formula; symmetry; system; functional; remark; result
GdPd3; Pm-3m; biaxially strained by +1.6% in the (110) plane; r2SCAN; -; "mean magnitude of the group velocity on the Fermi surface 5.830 10⁵ m/s; maximum atom-resolved spin moment 6.820 μB"
hcp nickel; P63/mmc; -; RPBE; doubtful; mean magnitude of the group velocity on the Fermi surface 1.877 10⁵ m/s
Ta2ZnSi; Pmmm; -; RPBE; doubtful; mean magnitude of the group velocity on the Fermi surface 5.684 10⁵ m/s
moncheite (platinum ditelluride); -; -; PBE+D3(BJ); doubtful; mean magnitude of the group velocity on the Fermi surface 5.448 10⁵ m/s